Relaxed structures from a DFT study of interstitial H near the interface of SiO2 on the polar faces of GaN

They can include metastable forms and reference structures, such as a clean host or a free molecule. Learned potentials proposed many of the starting structures, and made any amorphous part.

A periodic cell (Ga79H7N75O73Si33, charge +1), relaxed in r2SCAN:
267
Lattice="11.4786 0 0 -0.4415 11.4701 0 0.483 -0.349 25.1699" pbc="T T T"
N 2.303 8.87 0.431
N 8.461 7.223 0.514
N 4.6 11.137 0.592
N 9.387 4.202 0.697
N 6.255 4.904 0.739
N 3.229 5.756 0.709
N 0.121 6.499 0.714
N 5.416 8.038 0.678
N 1.892 0.481 0.848
N 1.017 3.49 0.844
N 10.713 9.584 0.823
N 7.728 10.378 0.839
N 10.322 1.208 0.902
N 7.205 1.947 0.89
N 4.119 2.746 0.961
Ga 10.259 7.756 1.246
Ga 4.077 9.373 1.203
Ga 3.726 0.905 1.335
Ga 8.02 5.451 1.262
Ga 1.885 7.083 1.253
Ga 7.203 8.573 1.319
Ga 1.032 10.11 1.314
Ga 6.763 0.136 1.373
Ga 8.985 2.451 1.429
Ga 2.771 4.019 1.426
Ga 11.128 4.758 1.355
Ga 5.005 6.227 1.358
Ga 0.57 1.726 1.495
Ga 5.89 3.209 1.516
Ga 9.461 10.911 1.488
N 1.91 7.069 3.238
N 10.262 7.798 3.24
N 4.104 9.34 3.21
N 6.766 0.143 3.34
N 3.691 0.912 3.323
N 11.159 4.743 3.318
N 8.073 5.515 3.254
N 5.001 6.279 3.304
N 7.203 8.559 3.275
N 1.032 10.092 3.278
N 0.595 1.7 3.418
N 8.966 2.457 3.385
N 5.885 3.212 3.432
N 2.779 4 3.363
N 9.43 10.868 3.415
Ga 3.23 5.795 3.929
Ga 0.133 6.545 3.887
Ga 8.519 7.281 3.926
Ga 5.427 8.072 3.907
Ga 2.362 8.837 3.913
Ga 10.754 9.562 3.937
Ga 4.558 11.101 3.943
Ga 1.925 0.399 3.952
Ga 10.302 1.191 4.017
Ga 7.207 1.921 4.001
Ga 4.1 2.701 3.983
Ga 1.014 3.496 3.988
Ga 9.387 4.258 3.955
Ga 6.33 5.019 3.968
Ga 7.649 10.337 3.961
N 1.915 0.402 5.915
N 7.202 1.933 5.945
N 4.105 2.713 5.938
N 1.02 3.482 5.928
N 9.39 4.258 5.913
N 6.327 5.021 5.922
N 3.252 5.788 5.88
N 0.149 6.544 5.866
N 8.525 7.292 5.898
N 5.448 8.07 5.887
N 2.372 8.847 5.881
N 10.765 9.578 5.898
N 7.659 10.341 5.925
N 4.569 11.108 5.915
N 10.309 1.182 5.972
Ga 3.677 0.914 6.529
Ga 8.966 2.466 6.539
Ga 5.884 3.233 6.54
Ga 2.783 4.018 6.525
Ga 11.166 4.757 6.508
Ga 5.007 6.292 6.55
Ga 1.928 7.058 6.487
Ga 10.293 7.808 6.519
Ga 9.437 10.841 6.54
Ga 6.779 0.146 6.554
Ga 0.615 1.691 6.556
Ga 8.076 5.524 6.58
Ga 7.21 8.565 6.554
Ga 4.133 9.329 6.552
Ga 1.038 10.096 6.551
N 1.958 7.062 8.422
N 6.797 0.151 8.52
N 3.678 0.922 8.486
N 0.637 1.691 8.537
N 8.959 2.458 8.482
N 5.882 3.241 8.496
N 2.769 4.037 8.469
N 11.162 4.744 8.458
N 5.024 6.291 8.522
N 10.291 7.815 8.48
N 7.228 8.571 8.537
N 4.154 9.329 8.536
N 1.046 10.103 8.536
N 9.463 10.834 8.504
N 8.065 5.517 8.559
Ga 10.3 1.183 9.041
Ga 4.085 2.746 9.043
Ga 0.19 6.543 8.987
Ga 7.194 1.959 9.125
Ga 1.024 3.515 9.116
Ga 9.407 4.228 9.126
Ga 2.364 8.809 9.129
Ga 4.574 11.147 9.098
Ga 1.954 0.399 9.179
Ga 6.291 4.999 9.222
Ga 3.251 5.798 9.157
Ga 8.548 7.293 9.169
Ga 5.483 8.043 9.18
Ga 10.776 9.56 9.189
Ga 7.702 10.357 9.152
N 4.026 2.779 10.932
N 0.259 6.542 10.86
N 10.311 1.19 10.958
N 7.166 1.957 11.086
N 0.972 3.518 11.137
N 9.398 4.203 11.078
N 3.273 5.802 11.083
N 2.404 8.821 11.085
N 7.767 10.378 11.123
N 4.56 11.174 11.074
N 6.243 4.97 11.244
N 8.548 7.281 11.178
N 5.513 8.073 11.236
N 10.821 9.497 11.208
N 1.974 0.421 11.279
Ga 0.568 1.69 11.474
Ga 4.153 9.374 11.472
Ga 11.139 4.873 11.595
Ga 10.398 7.625 11.641
Ga 6.812 0.167 11.683
Ga 3.79 1.069 11.727
Ga 8.963 2.414 11.695
Ga 5.757 3.131 11.709
Ga 8.046 5.446 11.742
Ga 9.567 10.893 11.722
Ga 2.78 4.042 11.767
Ga 1.934 7.021 11.78
Ga 7.293 8.627 11.766
Ga 1.105 10.042 11.905
Ga 4.943 6.281 11.965
O 10.653 6.037 13.069
O 4.911 2.01 13.189
H 2.772 3.957 13.29
H 1.727 6.91 13.286
O 10.675 -0.035 13.36
O 8.855 1.912 13.435
O 6.091 11.062 13.365
O 8.172 5.346 13.538
O 1.408 9.683 13.645
O 4.817 6.423 13.792
O 7.475 8.958 13.767
Si 9.597 5.58 14.232
Si 9.704 0.856 14.314
H 8.033 8.36 14.292
Si 6.934 10.417 14.538
Si 4.938 2.393 14.796
O 6.049 3.593 14.879
O 10.092 4.263 14.998
O 3.15 8.073 14.96
Si 2.299 9.453 14.952
O 3.399 10.663 14.989
O 8.233 11.24 14.998
Si 3.93 6.663 15.131
O 9.539 6.87 15.234
O 3.483 2.878 15.3
O 2.831 5.458 15.3
O 10.562 1.669 15.419
O 5.404 1.145 15.71
O 0.955 3.502 15.657
O 5.907 10.136 15.74
Si 10.87 3.182 15.924
Si 2.477 3.999 15.914
O 7.387 5.754 16.047
Si 4.584 11.063 16.017
Si 6.766 4.236 16.189
O 1.415 9.509 16.287
O 4.8 6.741 16.54
Si 8.502 6.874 16.479
O 7.88 3.201 16.719
O 8.117 8.456 16.651
O 10.399 9.847 16.882
O 5.607 4.385 17.313
O 10.335 3.29 17.466
O 2.621 4.076 17.498
Si 0.408 9.58 17.521
Si 8.928 9.597 17.522
O 4.112 10.823 17.528
O 7.979 10.888 17.715
Si 5.262 5.882 17.866
O 9.133 6.422 17.885
Si 8.811 3.127 18.057
O 0.45 8.171 18.334
O 0.847 10.802 18.51
O 6.61 6.372 18.681
O 8.571 1.745 18.84
Si 2.712 4.839 18.905
O 4.048 5.771 18.918
Si 7.938 0.269 19.027
O 9.278 9.124 19.031
Si 4.803 -0.166 19.06
O 8.353 4.303 19.086
O 1.429 5.795 19.137
Si 8.139 5.911 19.081
O 6.347 0.288 19.158
O 3.921 1.169 19.305
Si 0.965 7.277 19.59
O 2.811 3.643 19.965
O 3.972 10.049 20.025
Si 1.126 -0.165 20.056
O 2.258 8.005 20.228
O 1.582 1.367 20.321
Si 3.05 2.094 20.322
Si 9.366 10.056 20.371
O 8.066 11.013 20.365
O 10.616 11.074 20.443
O 8.601 6.563 20.472
O 11.227 7.086 20.664
Si 2.819 9.348 20.939
O 1.593 10.4 21.034
Si 9.768 7.323 21.311
O 9.469 8.908 21.485
O 3.905 2.201 21.688
O 5.347 0.059 22.31
O 3.223 8.928 22.458
Si 4.821 1.49 22.799
O 9.665 6.737 22.84
O 5.731 8.974 23.387
O 4.928 4.489 23.492
O 11.075 4.585 23.534
O 1.107 7.659 23.513
O 9.778 2.231 23.617
O 6.041 2.252 23.558
O 8.37 4.42 23.627
O 2.333 5.058 23.552
O 6.977 6.573 23.65
O 1.129 1.204 23.725
O 7.795 -0.237 23.792
O 4.28 6.927 23.795
O 8.325 8.643 23.832
Si 2.279 8.709 23.779
Ga 5.606 10.717 23.754
O 9.92 10.661 23.813
Ga 0.763 5.904 23.919
Si 8.53 7.057 23.947
O 1.638 10.211 23.87
O 3.711 1.03 23.958
Si 9.798 3.773 24.039
Ga 6.609 4.016 23.955
Ga 10.864 0.902 24.095
Si 3.783 5.398 24.079
Si 5.74 7.576 24.074
Si 8.453 10.181 24.236
Si 2.314 0.288 24.258
H 7.663 1.567 25.033
H 1.507 3.086 24.99
H 11.142 9.355 24.976
H 4.686 2.422 25.115

A periodic cell (Ga79H7N75O73Si33, charge -1), relaxed in r2SCAN:
267
Lattice="11.4786 0 0 -0.4415 11.4701 0 0.483 -0.349 25.1699" pbc="T T T"
N 2.292 8.835 0.418
N 8.448 7.186 0.489
N 4.581 11.099 0.593
N 9.37 4.167 0.681
N 6.238 4.862 0.731
N 3.211 5.716 0.7
N 0.107 6.464 0.699
N 5.398 7.992 0.671
N 1.875 0.447 0.829
N 0.997 3.452 0.834
N 10.697 9.547 0.809
N 7.706 10.34 0.831
N 10.301 1.175 0.891
N 7.184 1.909 0.886
N 4.097 2.705 0.954
Ga 10.241 7.718 1.242
Ga 4.06 9.33 1.208
Ga 3.703 0.867 1.345
Ga 8.003 5.415 1.257
Ga 1.869 7.046 1.254
Ga 7.186 8.53 1.313
Ga 1.016 10.074 1.306
Ga 6.744 0.098 1.383
Ga 8.964 2.417 1.429
Ga 2.749 3.978 1.429
Ga 11.11 4.722 1.353
Ga 4.986 6.183 1.362
Ga 0.551 1.687 1.49
Ga 5.867 3.168 1.518
Ga 9.441 10.873 1.482
N 8.045 5.465 3.241
N 1.885 7.019 3.232
N 10.237 7.748 3.225
N 4.076 9.292 3.201
N 6.736 0.097 3.337
N 3.662 0.866 3.318
N 11.13 4.694 3.306
N 4.971 6.227 3.298
N 7.174 8.509 3.261
N 1.008 10.046 3.264
N 0.567 1.652 3.404
N 8.937 2.412 3.374
N 5.853 3.165 3.428
N 2.75 3.95 3.358
N 9.403 10.82 3.4
Ga 3.201 5.742 3.944
Ga 0.105 6.493 3.895
Ga 8.492 7.23 3.922
Ga 5.396 8.021 3.911
Ga 2.334 8.789 3.919
Ga 10.727 9.514 3.937
Ga 1.894 0.354 3.962
Ga 10.273 1.144 4.02
Ga 7.179 1.877 4.01
Ga 4.068 2.653 4.001
Ga 0.983 3.445 3.997
Ga 9.36 4.21 3.965
Ga 6.302 4.97 3.978
Ga 7.621 10.288 3.964
Ga 4.525 11.053 3.952
N 1.876 0.353 5.907
N 7.167 1.884 5.941
N 4.064 2.656 5.946
N 0.98 3.419 5.923
N 9.355 4.199 5.912
N 6.29 4.966 5.921
N 3.214 5.722 5.885
N 0.114 6.479 5.858
N 8.49 7.23 5.875
N 5.404 8.009 5.874
N 2.338 8.79 5.874
N 10.733 9.518 5.882
N 7.617 10.284 5.911
N 4.523 11.054 5.908
N 10.271 1.125 5.955
Ga 11.133 4.688 6.534
Ga 1.891 7 6.497
Ga 10.254 7.746 6.521
Ga 7.171 8.498 6.547
Ga 9.4 10.785 6.544
Ga 6.733 0.095 6.556
Ga 3.631 0.856 6.561
Ga 0.567 1.631 6.587
Ga 8.936 2.403 6.564
Ga 5.845 3.18 6.56
Ga 2.732 3.953 6.561
Ga 8.041 5.467 6.597
Ga 4.968 6.233 6.573
Ga 4.099 9.274 6.567
Ga 1.005 10.047 6.56
N 1.914 6.999 8.419
N 6.734 0.103 8.497
N 3.622 0.857 8.507
N 0.57 1.615 8.536
N 8.929 2.385 8.492
N 5.832 3.184 8.501
N 2.698 3.959 8.496
N 11.126 4.66 8.467
N 4.972 6.223 8.533
N 10.245 7.734 8.459
N 7.174 8.484 8.493
N 4.119 9.27 8.537
N 1.017 10.056 8.515
N 9.415 10.756 8.477
N 8.021 5.455 8.557
Ga 0.143 6.465 8.992
Ga 10.256 1.086 9.12
Ga 7.158 1.903 9.138
Ga 4.035 2.683 9.07
Ga 9.363 4.164 9.148
Ga 2.319 8.754 9.128
Ga 7.635 10.276 9.114
Ga 4.528 11.088 9.129
Ga 1.877 0.359 9.249
Ga 0.952 3.401 9.214
Ga 3.195 5.723 9.178
Ga 8.495 7.239 9.199
Ga 5.449 7.978 9.211
Ga 10.747 9.486 9.166
Ga 6.252 4.937 9.251
N 0.215 6.451 10.852
N 10.221 1.035 11.01
N 3.977 2.714 10.952
N 7.636 10.277 11.005
N 7.123 1.918 11.074
N 9.345 4.148 11.081
N 3.211 5.717 11.098
N 2.365 8.75 11.069
N 10.83 9.402 11.119
N 4.516 11.106 11.125
N 0.88 3.38 11.208
N 8.492 7.235 11.179
N 5.467 7.994 11.234
N 1.902 0.374 11.271
N 6.206 4.911 11.262
Ga 4.112 9.288 11.479
Ga 11.091 4.791 11.619
Ga 10.352 7.563 11.631
Ga 6.8 0.107 11.662
Ga 3.707 0.998 11.722
Ga 8.927 2.337 11.711
Ga 5.714 3.068 11.74
Ga 9.433 10.704 11.717
Ga 2.689 3.95 11.792
Ga 8.014 5.404 11.779
Ga 1.875 6.957 11.768
Ga 0.407 1.543 11.88
Ga 7.249 8.601 11.911
Ga 1.074 9.999 11.866
Ga 4.895 6.22 11.96
O 10.623 6.04 13.056
O 4.873 2.095 13.236
H 9.517 10.321 13.179
H 2.695 3.926 13.318
H 1.664 6.928 13.279
O 6.791 0.026 13.434
O 8.981 2.127 13.501
O 11.36 0.99 13.561
O 8.172 5.331 13.577
O 1.501 9.812 13.621
O 7.362 9.056 13.69
O 4.767 6.356 13.789
Si 9.586 5.651 14.259
Si 9.931 1.144 14.369
Si 7.183 10.52 14.402
O 9.025 -0.174 14.841
Si 4.939 2.495 14.828
O 6.039 3.707 14.914
O 3.159 8.118 14.866
Si 2.404 9.548 14.911
O 3.592 10.671 14.948
O 10.13 4.409 15.107
Si 3.898 6.702 15.106
O 9.565 6.957 15.23
O 3.481 2.982 15.342
O 2.761 5.542 15.339
O 6.176 10.384 15.696
O 5.395 1.275 15.774
O 10.364 1.855 15.771
O 0.94 3.566 15.804
Si 2.463 4.077 15.961
O 7.332 5.942 16.028
Si 4.775 11.142 15.965
Si 10.84 3.355 16.098
Si 6.765 4.403 16.186
O 1.553 9.624 16.278
Si 8.491 7.044 16.422
O 4.738 6.846 16.53
O 8.182 8.623 16.68
O 7.9 3.413 16.76
O 10.519 9.939 16.861
O 5.619 4.535 17.335
O 2.672 4.171 17.542
Si 0.515 9.632 17.489
Si 9.036 9.746 17.493
O 4.279 10.829 17.479
O 10.328 3.587 17.643
O 8.147 11.08 17.714
O 9.081 6.537 17.849
Si 5.245 6.03 17.857
Si 8.783 3.335 18.126
O 0.532 8.189 18.259
O 0.948 10.805 18.544
O 6.566 6.576 18.674
O 8.548 1.932 18.883
Si 2.766 4.924 18.943
O 4.055 5.913 18.944
Si 4.902 -0.144 19.007
Si 8.029 0.409 19.019
O 9.393 9.277 19.018
Si 8.088 6.09 19.056
O 6.438 0.318 19.172
O 8.254 4.48 19.16
O 1.46 5.839 19.23
O 4.007 1.194 19.254
Si 0.98 7.347 19.573
O 2.953 3.711 19.981
O 4.041 10.08 19.992
Si 1.226 -0.089 20.057
O 1.663 1.46 20.246
O 2.24 8.12 20.224
Si 3.152 2.139 20.267
O 8.558 6.76 20.441
Si 9.453 10.179 20.369
O 8.182 11.171 20.364
O 10.731 11.16 20.494
O 11.211 7.193 20.618
Si 2.882 9.425 20.933
O 1.726 10.55 21.074
Si 9.761 7.437 21.285
O 9.503 9.026 21.492
O 3.976 2.187 21.655
O 5.346 0.016 22.324
O 3.249 8.939 22.451
Si 4.831 1.456 22.793
O 9.656 6.771 22.789
O 5.721 8.938 23.396
O 4.917 4.45 23.489
O 11.047 4.585 23.517
O 2.321 5.013 23.544
O 1.134 7.621 23.476
O 6.045 2.214 23.566
O 9.777 2.213 23.592
O 8.358 4.4 23.611
O 6.966 6.543 23.633
O 1.11 1.168 23.71
O 7.779 -0.265 23.788
O 4.265 6.888 23.779
O 8.303 8.619 23.817
Si 2.291 8.684 23.758
O 9.902 10.634 23.819
Ga 5.591 10.678 23.775
O 3.687 1.015 23.927
Ga 0.76 5.878 23.91
Si 8.522 7.033 23.917
O 1.625 10.176 23.86
Si 9.785 3.752 24.028
Ga 6.6 3.983 23.956
Ga 10.846 0.876 24.091
Si 3.77 5.358 24.075
Si 5.726 7.535 24.072
Si 2.301 0.257 24.239
Si 8.435 10.151 24.232
H 7.635 1.526 25.03
H 1.492 3.05 24.98
H 11.126 9.32 24.963
H 4.66 2.38 25.109

A periodic cell (Ga79H7N75O73Si33, charge -1), relaxed in r2SCAN:
267
Lattice="11.4786 0 0 -0.4415 11.4701 0 0.483 -0.349 25.1699" pbc="T T T"
N 8.45 7.195 0.474
N 2.286 8.842 0.454
N 4.572 11.101 0.605
N 9.361 4.176 0.695
N 3.201 5.725 0.717
N 0.102 6.476 0.709
N 5.394 7.997 0.688
N 1.868 0.458 0.844
N 0.985 3.461 0.845
N 6.231 4.875 0.751
N 10.69 9.557 0.82
N 7.703 10.336 0.824
N 10.291 1.182 0.902
N 7.175 1.914 0.899
N 4.082 2.715 0.971
Ga 10.232 7.728 1.244
Ga 4.055 9.335 1.229
Ga 7.997 5.433 1.258
Ga 1.859 7.054 1.274
Ga 7.186 8.531 1.312
Ga 1.005 10.088 1.325
Ga 6.741 0.098 1.381
Ga 3.694 0.873 1.356
Ga 8.953 2.424 1.435
Ga 2.735 3.989 1.44
Ga 11.1 4.735 1.359
Ga 4.974 6.192 1.378
Ga 0.541 1.695 1.502
Ga 5.855 3.175 1.524
Ga 9.43 10.879 1.488
N 8.024 5.484 3.247
N 10.216 7.763 3.232
N 4.054 9.302 3.221
N 6.716 0.102 3.337
N 3.642 0.874 3.332
N 11.111 4.711 3.312
N 4.947 6.241 3.314
N 1.862 7.034 3.25
N 7.156 8.521 3.266
N 0.986 10.058 3.283
N 0.548 1.662 3.419
N 8.917 2.422 3.383
N 5.83 3.175 3.435
N 2.728 3.965 3.368
N 9.382 10.831 3.409
Ga 0.08 6.509 3.906
Ga 8.472 7.248 3.934
Ga 5.378 8.035 3.922
Ga 2.309 8.801 3.941
Ga 10.705 9.525 3.949
Ga 1.874 0.362 3.977
Ga 10.252 1.153 4.028
Ga 7.153 1.882 4.005
Ga 4.043 2.664 4.005
Ga 0.96 3.46 4
Ga 9.339 4.226 3.959
Ga 6.279 4.982 3.978
Ga 3.175 5.756 3.957
Ga 7.6 10.298 3.97
Ga 4.507 11.064 3.964
N 1.845 0.357 5.927
N 7.124 1.889 5.934
N 4.022 2.67 5.949
N 0.947 3.44 5.925
N 9.324 4.221 5.903
N 6.252 4.981 5.919
N 3.172 5.742 5.898
N 0.076 6.502 5.87
N 8.459 7.259 5.89
N 5.374 8.031 5.888
N 2.297 8.805 5.899
N 10.7 9.533 5.897
N 7.589 10.302 5.92
N 4.496 11.066 5.923
N 10.24 1.137 5.969
Ga 8.888 2.427 6.533
Ga 5.806 3.189 6.548
Ga 11.1 4.712 6.535
Ga 1.847 7.015 6.523
Ga 10.224 7.768 6.547
Ga 6.705 0.104 6.573
Ga 3.602 0.868 6.568
Ga 0.546 1.653 6.58
Ga 2.695 3.97 6.568
Ga 8.005 5.489 6.581
Ga 4.929 6.252 6.569
Ga 7.137 8.526 6.567
Ga 4.059 9.288 6.582
Ga 0.961 10.057 6.594
Ga 9.368 10.79 6.556
N 1.851 7.015 8.447
N 6.701 0.106 8.524
N 3.585 0.868 8.514
N 0.548 1.645 8.53
N 8.858 2.417 8.451
N 5.779 3.187 8.485
N 2.65 3.978 8.504
N 11.084 4.689 8.466
N 7.974 5.484 8.528
N 4.918 6.248 8.523
N 10.207 7.768 8.491
N 7.131 8.534 8.52
N 9.38 10.769 8.501
N 4.058 9.285 8.551
N 0.949 10.06 8.567
Ga 10.207 1.138 9.015
Ga 7.102 1.916 9.133
Ga 3.986 2.698 9.074
Ga 9.317 4.191 9.111
Ga 0.081 6.484 9.053
Ga 4.485 11.098 9.147
Ga 1.846 0.368 9.247
Ga 0.899 3.441 9.223
Ga 6.201 4.949 9.202
Ga 3.142 5.742 9.183
Ga 8.451 7.263 9.19
Ga 5.399 8.001 9.207
Ga 2.265 8.762 9.165
Ga 7.612 10.312 9.174
Ga 10.686 9.495 9.254
N 10.161 1.149 10.882
N 0.125 6.477 10.912
N 3.913 2.728 10.956
N 9.28 4.167 11.019
N 7.05 1.917 11.081
N 3.14 5.737 11.102
N 8.416 7.259 11.133
N 2.293 8.76 11.114
N 7.67 10.343 11.115
N 4.471 11.107 11.129
N 0.806 3.415 11.239
N 6.139 4.91 11.169
N 5.415 8.023 11.22
N 1.865 0.375 11.276
N 10.719 9.436 11.305
Ga 4.049 9.297 11.504
Ga 8.851 2.402 11.636
Ga 6.732 0.126 11.726
Ga 0.366 1.551 11.72
Ga 5.653 3.093 11.713
Ga 10.972 4.821 11.727
Ga 7.953 5.428 11.695
Ga 9.479 10.878 11.675
Ga 3.678 1.013 11.762
Ga 2.634 3.969 11.804
Ga 1.792 6.954 11.802
Ga 10.231 7.499 11.806
Ga 4.865 6.212 11.893
Ga 7.208 8.587 11.883
Ga 1.03 10.012 11.954
O 11.006 0.386 13.149
O 10.292 6.001 13.053
O 4.775 1.932 13.204
H 2.677 3.897 13.327
H 1.534 6.885 13.307
O 8.949 2.04 13.403
O 7.908 5.233 13.446
O 6.649 -0.142 13.484
O 4.804 6.223 13.708
O 7.388 8.954 13.667
O 1.556 9.875 13.693
Si 9.857 0.986 14.202
Si 7.129 10.379 14.404
Si 9.154 5.499 14.455
O 8.564 11.15 14.636
O 3.198 8.017 14.692
Si 4.933 2.314 14.805
O 6.154 3.38 14.815
O 10.212 4.272 14.804
Si 2.488 9.451 14.925
Si 3.953 6.618 15.012
O 3.699 10.521 15.036
O 9.438 7.008 15.066
O 3.532 2.916 15.344
O 2.821 5.479 15.315
O 10.603 1.71 15.424
O 0.99 3.501 15.668
O 5.368 1.141 15.808
O 8.071 5.097 15.808
O 6.257 10.276 15.78
Si 10.879 3.258 15.851
Si 2.493 4.016 15.921
Si 6.972 3.981 16.091
H 7.087 7.41 16.053
Si 4.846 11.022 16.064
Si 8.512 7.534 16.278
O 1.737 9.443 16.347
O 4.843 6.825 16.377
O 8.739 9.138 16.431
O 7.758 2.812 16.918
O 5.81 4.525 17.101
O 10.919 10.377 17.083
O 10.313 3.389 17.38
O 2.606 4.113 17.514
Si 9.388 10.092 17.521
Si 0.812 9.698 17.619
O 4.427 10.758 17.603
Si 5.393 5.982 17.665
O 9.072 6.903 17.683
O 8.901 -0.08 17.801
Si 8.836 3.225 18.07
O 0.632 8.264 18.382
O 6.64 6.568 18.534
O 4.187 5.852 18.731
O 1.438 10.781 18.668
O 8.44 4.597 18.837
Si 8.206 6.198 18.834
Si 2.881 4.916 18.867
O 9.528 9.39 18.983
Si 5.098 -0.175 19.115
O 6.649 0.269 19.244
Si 8.236 0.517 19.173
O 8.709 2.065 19.202
O 1.64 5.887 19.254
O 4.23 1.185 19.354
Si 1.107 7.364 19.651
O 3.162 3.735 19.924
Si 1.482 -0.06 20.115
O 4.224 10.054 20.106
O 1.833 1.513 20.244
Si 3.327 2.177 20.278
O 8.676 6.764 20.286
O 2.323 8.177 20.346
Si 9.648 10.191 20.384
O 8.846 -0.257 20.476
O 10.975 11.117 20.452
O 11.321 7.109 20.656
Si 3.026 9.463 21.04
Si 9.831 7.392 21.224
O 1.952 10.664 21.221
O 9.661 8.992 21.453
O 4.064 2.266 21.71
O 5.378 0.042 22.351
O 3.327 8.966 22.571
O 9.626 6.731 22.726
Si 4.862 1.474 22.841
O 5.78 8.94 23.416
O 4.918 4.449 23.515
O 11.048 4.597 23.54
O 1.155 7.627 23.493
O 6.065 2.217 23.645
O 9.777 2.227 23.604
O 8.358 4.412 23.629
O 2.325 5.015 23.554
O 6.972 6.55 23.642
O 1.112 1.18 23.723
O 7.783 -0.258 23.804
O 4.277 6.888 23.8
O 8.36 8.626 23.78
Si 2.296 8.695 23.811
Ga 5.598 10.674 23.793
O 9.909 10.652 23.814
O 3.69 1.008 23.939
Ga 0.768 5.887 23.919
Si 8.535 7.035 23.885
O 1.6 10.174 23.898
Si 9.784 3.763 24.041
Ga 6.604 3.998 23.98
Ga 10.846 0.89 24.1
Si 3.771 5.362 24.091
Si 5.735 7.537 24.088
Si 2.298 0.26 24.248
Si 8.444 10.154 24.223
H 7.618 1.537 25.042
H 1.481 3.054 24.991
H 11.124 9.335 24.974
H 4.648 2.393 25.127
